Calculated properties

gaseous SiF(NMe2)3 (name: tris(dimethylamino)fluorosilane) was studied in binary-encounter-Bethe (BEB) theory on G0W0 levels//ωB97X-D3(BJ) (remark: this method missed its lab check), where its σ_max (total electron-impact ionization) equals 29.4 Å².
Within HSE06+D3(BJ), an S vacancy near the interface of amorphous Al2O3 on monolayer MoS2 (1.5 Å into the monolayer MoS2 from interface 1, at a site bonded to 3 Mo) (remark: one site in one model; this method missed its lab check) is found to have a 95Mo isotropic hyperfine interaction at the main spin-bearing atom, charge state +1 of -32.7 MHz.
Within r2SCAN with semicore states, an O atom (bonded to 3 In and 1 Zn at 1.93 to 2.32 Å) in amorphous indium zinc oxide with an atomic In:Zn ratio of 1:1 (non-defective cell, melt-quench realization 7) (remark: such values missed their lab check; a learned potential made the glass) is found to have a ¹⁷O quadrupole coupling constant (C_Q) of -1.51 MHz.
Within PBEsol ΔSCF on r2SCAN+rVV10 geometries, a C atom (bonded to H and 2 C, and to Ru of the surface; C-C 1.44 to 1.48 Å, C-surface Ru 2.17 Å; one of 2 alike) of intact adsorbed Mo(C6H6)2 on adsorbate-free Ru(0001) (surface coverage 0.99 nm⁻²) (remark: not checked against measurements; partly dissociated, with a bond stretched by over 18%; at best metastable, as a reacted form is lower) is found to have a core-level C 1s binding-energy shift (relative to C bonded to H, 2 C and Mo in gaseous Mo(C6H6)2, after adding the adsorbate-free surface's work function) of -0.95 eV.
Within rev-vdW-DF2, an ordered monolayer of the carboxylic acid C19H38O2 (R-COOH → RCOO* + ½ H2, R = octadecyl) on bare W(110) substrate (4.72 × 10¹⁴ molecules/cm², 1 per cell) (remark: a carboxylate has bent over, and binds through its carbon too) is found to have a mean count of surface attachment bonds of 6 per molecule and an average C(molecule)–W(surface) bond distance of 2.46 angstrom.
Within HSE06 on r2SCAN+rVV10 geometries, layered hexagonal (held flat) Al0.75Sc0.25N with O on 6.25% of the anion sites and compensating vacancies on 2.08% of the cation sites (clamped to the wurtzite phase's (0001) plane at 0% biaxial strain, one quasi-random Al35Sc12N45O3 cell) (remark: not checked against measurements) is found to have a total energy difference with respect to the wurtzite-phase film of 283.8 meV per formula unit.
Within harmonic transition-state theory on rev-vdW-DF2, the surface reaction SiH3CH3* → SiH2CH3* + H* over PtSi(011), Si-terminated, axes b < a < c, with a preadsorbed Cl density of 6.3 per nm² (1.58 nm² surface supercell) (remark: this method missed its lab check on clean surfaces' barriers; the surface itself rearranges) is found to have a log10 k_f(200 °C) in s⁻¹ of 5.1, a log10 k_f(300 °C) in s⁻¹ of 6.0, a log10 k_f(400 °C) in s⁻¹ of 6.7, a log₁₀(k_−1/s⁻¹), reverse step, per site with θ = 1 for each reacting adsorbate, T = 300 °C of 7.9 and a common logarithm of the reaction probability per surface collision from the gas phase at 300 °C, layer blocking not included of -7.4.
the NiSi(010) surface step SiH2CH2CHCH2(ad) → SiHCH2CHCH2(ad) + H(ad) (Ni/Si-terminated, cell edges b < a < c) was studied in RPBE//rev-vdW-DF2 (remark: not checked against measurements), where its surface reaction energy ΔE, each adsorbate in its own cell equals -0.21 eV.
Within r2SCAN on r2SCAN+rVV10 geometries, a C atom (in C9H24N3Zr; bonded to 3 H and N; one of 3 alike) of the adsorbed product of the step O-H* + Zr(NEtMe)4 → O-Zr(NEtMe)3* + HNEtMe on amorphous Ta2O5 surface at a coverage of 4.7 OH per nm² (surface coverage 0.79 nm⁻²) (remark: one small patch, and a learned potential made the glass; the surface is metastable, as it has a lower form; the product may have lower forms) is found to have a Bader charge on C in the ground state of 0.33 e, a net Bader charge of the core-ionized carbon atom, core-hole charge included of -0.76 e, a Bader electrons gained by the adsorbate upon core-hole creation (overestimates the charge transfer) of 0.09 and an initial-state C 1s CLS range over like atoms (max − min) of 0.29 eV.
C interstitial near the amorphous Al2O3/amorphous InGaZn4O7 interface (3.5 Å into the amorphous InGaZn4O7 from interface 2, bonded to 3 O at charge +4, bonded to 1 In + 2 O at charge +2) was studied in HSE06 (remark: one site in one model; one charge is only metastable; the glass itself may hold the carrier; includes a wider rearrangement of the stack; not converged with the cell's size; this method missed its lab check), where its ε(+4/+3) − E_VBM, a-InGaZn4O7 equals 3.12 eV, its trap level (+4/+3) below E_C of a-InGaZn4O7 equals -0.65 eV, its ε(+4/+3) − E_VBM, a-Al2O3 equals 3.32 eV and its trap level (+4/+3) below E_C of a-Al2O3 equals 2.12 eV.
The Ca(Sn) defect in rutile stannic oxide in P4_2/mnm, #136 (total spin moment of 2 μB in the 0 charge state and 1 μB in the -1 charge state) was studied in HISS (remark: from an extrapolated curve; such barriers missed their lab check, and real ones can be far lower), where its classical activation energy for electron capture at charge 0, from the CC diagram equals 0.19 eV and its classical hole capture barrier at charge -1 from the configuration coordinate diagram equals 0.01 eV.
GaN(0001), with NH2 on three in four of the top Ga atoms and NH3 on the rest, after adsorbing 1.0 HCl per nm² (1.05 nm² cell) was studied in r2SCAN+rVV10 (remark: a rebuilt layer, which a real surface needn't reach; the polar slab has an unscreened field), where its vacuum-level shift ΔE_vac from the unmodified surface, with the slab-interior potential as reference equals 0.67 eV.
The Sc(Sb) defect in stibnite antimony sulfide (4c site, 5-fold coordinated by sulfur, average site–S distance 2.70 Å) was studied in DD-RSH-CAM (remark: less sure for a partly filled d or f shell), where its transition level (+2/0) above E_v equals 0.47 eV, its transition level (+2/0) below E_c equals 1.35 eV, its transition level (0/-2) above E_v equals 1.45 eV and its transition level (0/-2) below E_c equals 0.37 eV.
a short-circuited metal-insulator-metal stack (metal: Pt(111), insulator: wurtzite Al0.67Sc0.33N(0001)) (8 cation planes thick, ordered alloy with zigzag chains of the rarer cation, fcc Pt strained to fit the film, abrupt single-domain model, polarized from bottom to top, with one added H atom in the layer of cation plane 2 from the bottom, one per 55 Å², neutral cell, planes counted from the interface that the polarization points away from) was studied in r2SCAN+rVV10 (remark: not checked against measurements), where its cation–anion polar displacement along the film normal in cation plane 1 equals 0.35 angstrom, its cation–anion polar displacement along the film normal in cation plane 2 equals 0.52 angstrom, its cation–anion polar displacement along the film normal in cation plane 3 equals 0.54 angstrom, its cation–anion polar displacement along the film normal in cation plane 4 equals 0.53 angstrom, its cation–anion polar displacement along the film normal in cation plane 5 equals 0.53 angstrom and its cation–anion polar displacement along the film normal in cation plane 6 equals 0.53 angstrom.
An O atom (bonded to 2 In and 2 Ga at 1.86 to 2.38 Å) in amorphous phase of In-Ga-Zn-O with 1:3:2 cation stoichiometry (non-defective cell, melt-quench realization 8) was studied in LAK on r2SCAN geometries (remark: such values missed their lab check; a learned potential made the glass), where its ¹⁷O quadrupole coupling constant (C_Q) equals 3.54 MHz.
Within r2SCAN on HSE06 geometries, the Ge(C)–V(C) pair in carbon in Fd-3m, #227 (charge 0, spin 1, about D3d symmetry, nucleus: C with 3 C at 1.51 to 1.53 Å and 1 Ge at 2.02 Å, with the most spin, mean of 6 alike) (remark: in a test radical the isotropic part was over 25% off the all-electron value) is found to have an A_iso(¹³C) of 47.9 MHz and a ¹³C anisotropic hyperfine parameter b (A∥ = a + 2b) of 13.5 MHz.
An O atom (bonded to 3 Ga; 3.68 Å from the defect) at interstitial H (charge -1; as a hydroxyl; nearest metals Zn at 2.5 Å, Ga at 2.5 Å, Ga at 2.5 Å, Ga at 2.6 Å and Ga at 2.8 Å) in amorphous gallium zinc oxide with an atomic Ga:Zn ratio of 5:1 was studied in HSE06 on r2SCAN geometries (remark: such values missed their lab check; a learned potential made the glass; metals trap two of the electrons; includes a lasting rearrangement of the glass), where its ¹⁷O quadrupole coupling constant (C_Q) equals 5.86 MHz.
A Cl atom (bonded to Mo; accepting an H bond from O; one of 4 alike) of intact adsorbed MoOCl4 on hydroxylated (001) surface of anatase TiO2 with 4.7 terminal OH groups per nm² (surface coverage 0.78 nm⁻²) was studied in PBEsol ΔSCF on r2SCAN+rVV10 geometries (remark: not checked against measurements; the real surface's full reconstruction is left out), where its Cl 2p3/2 binding energy minus that of Cl bonded to Mo in gaseous MoOCl4 equals -1.42 eV.
Within RPBE//rev-vdW-DF2, the reaction MoH2Cp2* → MoH2(cyclo[CCHCHCHCH])(Cp)* + H* on Mo(321) precovered with 10.8 H per nm² (1.67 nm² surface supercell) is found to have a transition-state energy referenced to the vapour-phase reactant of 0.20 eV and a transition-state destabilization relative to the clean surface, both energies referenced to the gas (positive = less stable) of 1.59 eV.
Rh migration by the vacancy mechanism in IrSi in Pnma (on Ir's site, paired with a vacancy of Ir, axes b < a < c) was studied in RPBE on r2SCAN geometries (remark: not checked against measurements; an upper bound; activation energies built on it missed their lab check), where its E_m along [010] equals 2.56 eV, its upper bound on the 3D migration barrier equals 2.73 eV and its energy of the highest solute–vacancy exchange transition state above the lowest-energy solute–vacancy pair equals 2.34 eV.
Within r2SCAN+rVV10 on rescaled r2SCAN geometries, the F(i) defect in Ta5N6 in P6_3/mcm, #193 (p(F2) = 1 bar, compound formation neglected) (remark: not checked against measurements; the real crystal is probably full of vacancies, unlike this ideal one; beyond the dilute limit, so only a formal value) is found to have a log10 of the equilibrium concentration of dissolved F in atoms per host atom at 100 °C of 0.7 and a log10 of the equilibrium concentration of dissolved F in atoms per host atom at 400 °C of -1.7.
Within harmonic transition-state theory on RPBE//rev-vdW-DF2, the reaction NiCp(NO)* + O* → Ni(NO)* + cyclo[CH(O)CHCHCHCH]* on Ni(111) (remark: a ligand is bound by another atom than usual; the barrier may be too low, as DFT didn't follow the whole path; only an estimate, as no saddle converged) is found to have a log₁₀(k_−1/s⁻¹), reverse step, per site with θ = 1 for each reacting adsorbate, T = 300 °C of 3.0.
The F(O)–F(O) pair in theta-aluminum oxide (S = 1/2 center of charge -1 and roughly C1 symmetry, on one O site coordinated by 3 Al at 1.83 Å on average and another by 3 Al at 1.79 Å on average) was studied in DD-PBE0 on HSE06 geometries, where its N↑ − N↓ summed over all Al atoms equals 0.69 electrons, its N↑ − N↓ summed over all F atoms equals 0.04 electrons and its N↑ − N↓ summed over all O atoms equals 0.27 electrons.
the gas-phase reaction SnCl2 + HI → SnClI + HCl was studied in CCSD(T)//ωB97X-D3(BJ) (remark: the same calculation in ωB97M-V missed its lab check on activation energies; its basis overbinds saddles with such heavy atoms, so the barrier is probably too low), where its Δ‡H at 298 K (singlet PES, referenced to separated reactants) equals -11.1 kJ mol⁻¹.